Computed values

| Formula | Symmetry | System | Method | Remark | Result |
|---|---|---|---|---|---|
| lithium metagermanate | Cmc21, no. 36 | oxygen monovacancy, Wyckoff site 8b, x = 0.15, y = 0.18, z = 0.4 | r2SCAN with HSE06 band edges | further charges may be stable | E_ZPL (electron capture, initial charge +2) 3.56 eV; Franck–Condon relaxation energy on electron trapping by the +2 charge state 2.70 eV; ⟨ħω⟩ (e⁻ capture, initial q = +2) 18 meV; lower limit of the Huang-Rhys parameter for electron capture at q = +2 151.2; classical barrier for nonradiative electron capture in the +2 charge state 0.07 eV |
| Rh2O3(II)-type gallium oxide | - | oxygen interstitial | r2SCAN with HSE06 band edges | - | free-to-bound emission linewidth at 300 K (electron capture in charge state +1) 0.70 eV |
| ZrRu3C | Pm-3m | neutral Zr vacancy, Zr-rich | DFT-r2SCAN | - | defect formation energy 5.19 eV |
| Hf2InN | P63/mmc, no. 194 | (10-10) surface plane, top layer In (out of Hf2In), then 2 Hf (out of Hf2In) and 2 N | DFT-r2SCAN | - | outward relaxation of surface In atoms relative to the slab center -0.06 Å |
| Mo0.111W0.889Se2 | P63/mmc, no. 194 | randomly mixed alloy | r2SCAN+rVV10 | - | ΔHf -0.63 eV per atom |
| Bi3Al5O12 | Ia-3d | interstitial O, in the growth that favours it most | r2SCAN with HSE06 band edges | - | defect formation energy ΔHD,q (q = 0, EF = EV) 3.08 eV; defect formation energy ΔHD,q (q = -2, EF = EV) 5.83 eV |
| HoFe4Al8 | I4/mmm, no. 139 | neutral holmium monovacancy, Ho-rich | DFT-r2SCAN | - | E_f (unrelaxed) 3.93 eV; change in total magnetization ΔM (4f moments not counted) 1.3 μ_B |
| Sr(AsF6)F | P-1, no. 2 | (010) surface plane, top layer F, then F | DFT-r2SCAN | - | outward relaxation of surface F atoms relative to the slab center 0.03 Å |
| α-Zn2V2O7 | C2/c | neutral Zn vacancy, Zn-rich | DFT-r2SCAN | - | defect formation energy 6.22 eV |
| Tl3Cu3Ta2S8 | C2 | Eu on Cu's site, site 4c at 0.13 0.25 0.68 | r2SCAN+rVV10 with HSE06 band edges | - | zero-phonon line energy E_ZPL for capture of a hole by the defect with charge 0 2.31 eV; Franck–Condon relaxation energy on hole trapping by the 0 charge state 0.24 eV; average phonon energy ⟨ħω⟩ for hole trapping at a defect of charge 0 23 meV; ΔEb (classical, nonradiative hole capture, q = 0) 4.39 eV; luminescence band maximum for radiative capture of a hole by the defect with charge 0 2.06 eV; emission linewidth at 300 K for hole capture by the 0 charge state 0.27 eV |
| ordered In0.875Ga0.125P | F-43m, no. 216 | phosphorus monovacancy, Wyckoff position 16e at (0.88, 0.88, 0.88) | r2SCAN+rVV10 with HSE06 band edges | - | emission linewidth at 300 K for hole capture by the 0 charge state 0.29 eV |
| ordered Ba0.5Sr0.5Te0.5Se0.5 | R3m, no. 160 | (10-14) surface plane, top layer SrTe, then BaSe, from the bulk band edges | DFT-HSE06 | - | electron affinity 2.35 eV |
| LiAlTe2 | I-42d | Te vacancy | DD-RSH-CAM | further charges may be stable | (0/+2) thermodynamic transition level above the valence band edge 1.26 eV; (0/+2) thermodynamic transition level below the conduction band edge 2.29 eV; (-2/0) thermodynamic transition level above the valence band edge 2.95 eV; (-2/0) thermodynamic transition level below the conduction band edge 0.59 eV |
| wurtzite-stannite Cu2ZnGeS4 | Pmn21 | Ge on Zn's site | r2SCAN with HSE06 band edges | further charges may be stable | unpaired-spin count for q = +2 0.00; unpaired-spin count for q = +1 1; unpaired-spin count for q = 0 0.00 |
| Ba2Zn3As2O2 | I4/mmm, no. 139 | (103) surface plane, top layer a half layer of ZnO, then BaZn | DFT-r2SCAN | - | outward relaxation of surface Zn atoms relative to the slab center -0.41 Å; outward relaxation of surface O atoms relative to the slab center -0.21 Å |
| trivanadium heptoxide | C2/c, no. 15 | (100) surface plane, top layer O, then O and VO | r2SCAN+U | - | local moment on the vanadium atoms nearest the surface 0.70 μ_B |
| MnCo2Ga3 | P4/mmm, no. 123 | (001) surface plane, top layer a half layer of Mn, then Ga | DFT-r2SCAN | - | local moment on the manganese atoms nearest the surface 4.00 μ_B |
| kotoite (magnesium orthoborate) | - | substitutional aluminum on the magnesium site, Wyckoff 2a (0, 0, 0), at the chemical potential limit that most favors the defect | r2SCAN with HSE06 band edges | further charges may be stable | defect formation energy ΔHD,q (q = +1, EF = EV) -3.35 eV |
| alpha-tin monoxide | P4/nmm, no. 129 | substitutional gallium on the tin site next to substitutional yttrium on the tin site | DFT-HSE06 | - | μ_spin(q = +2) 0 μ_B; μ_spin(q = 0) 0 μ_B |
| Cu2HfTe3 | C2/m | (20-1) surface, ending in Te over Te and Hf | DFT-r2SCAN | - | outward relaxation of surface Te atoms relative to the slab center 0.02 Å |
| 10H-ZnS | P63mc | neutral Zn vacancy, site 2b at 1/3 2/3 0.1, Zn-rich | DFT-r2SCAN | - | E_f (unrelaxed) 4.79 eV |
| LaYRu | I4mm, no. 107 | - | r2SCAN+rVV10 | - | overall nucleus-to-nucleus thickness of the 2D sheet 3.40 Å; single-layer strain on separation from the parent crystal -0.8 %; interlayer spacing in the crystal 6.82 Å; shortest distance between atoms in adjacent layers 4.21 Å |
| CaLaFeVO6 | Pc | neutral Fe vacancy, Fe-rich | r2SCAN+U | - | defect formation energy 2.55 eV |
| natalyite (NaVSi2O6) | - | (11-1) surface plane, top layer NaO, then Si, from the bulk band edges | DFT-HSE06 | - | electron affinity 3.20 eV |
| ordered Hg0.5Zn0.5Te | P-4m2, no. 115 | zinc monovacancy, under the most favorable growth conditions for the defect | r2SCAN+rVV10 with HSE06 band edges | further charges may be stable | defect formation energy with EF halfway between the VBM and CBM 0.56 eV |
| Al2SeO6 | Pnnm | (100) surface, ending in 2 O over O, from the bulk band edges | DFT-HSE06 | - | electron affinity 4.56 eV |
| Ti4ZnN2 | Cmcm, no. 63 | (010) surface plane, top layer Ti, then Zn | DFT-r2SCAN | - | workfunction 3.48 eV |
| ordered Mg0.75Hg0.25S | Pmn21, no. 31 | sulfur interstitial | DFT-HSE06 | further charges may be stable | (+2/+4) thermodynamic transition level above the valence band edge 0.03 eV; (+2/+4) thermodynamic transition level below the conduction band edge 3.19 eV; (0/+2) thermodynamic transition level above the valence band edge 0.90 eV; (0/+2) thermodynamic transition level below the conduction band edge 2.32 eV; (-2/0) thermodynamic transition level above the valence band edge 2.90 eV; (-2/0) thermodynamic transition level below the conduction band edge 0.32 eV |
| Ti4BN2 | Cmcm | dilute Cu solute | DFT-r2SCAN | it replaces B | enthalpy of solution at saturation 0.33 eV; volume difference relative to the pure host 7.2 Å³ per solute atom |
| xenotime erbium phosphate | - | oxygen monovacancy | r2SCAN with HSE06 band edges | further charges may be stable | E_ZPL (electron capture, initial charge +2) 5.12 eV; Franck–Condon relaxation energy on electron trapping by the +2 charge state 3.25 eV; ⟨ħω⟩ (e⁻ capture, initial q = +2) 26 meV; lower limit of the Huang-Rhys parameter for electron capture at q = +2 124.3; classical barrier for nonradiative electron capture in the +2 charge state 0.27 eV; emission maximum assuming radiative electron capture by a center of charge +2 1.87 eV |
| Ac2SnI2 | R-3m, no. 166 | - | r2SCAN+rVV10 | - | cell volume per atom 44.0 A^3/atom |
| ordered Mg0.2Cd0.8Te | R3m, no. 160 | magnesium monovacancy | r2SCAN+rVV10 with HSE06 band edges | - | E_ZPL (electron capture, initial charge -1) 0.98 eV; Franck–Condon relaxation energy on electron trapping by the -1 charge state 0.44 eV; ⟨ħω⟩ (e⁻ capture, initial q = -1) 19 meV; lower limit of the Huang-Rhys parameter for electron capture at q = -1 22.9; classical barrier for nonradiative electron capture in the -1 charge state 0.16 eV; emission maximum assuming radiative electron capture by a center of charge -1 0.54 eV |